{"compound": "Mo-Co-Ga compound MoCo₂Ga", "space_group": "I4/mmm, #139", "method": "PBEsol+DMFT", "largest lasting moment of a d shell in the paramagnet [μB]": 0.270, "largest instantaneous moment of a d shell [μB]": 1.750, "mass enhancement of the quasiparticles": 1.462}
{"compound": "CsKRbAu3As2", "space_group": "R-3m", "system": "2 + 2 superlattice", "method": "HSE06", "computed band gap [eV]": 1.78}